Computed values

According to GGA-PBE, AlGaN3Y (No. 4) has a ΔE relative to the Cm ordered structure (57% unlike pairs) of -2.689 meV/atom.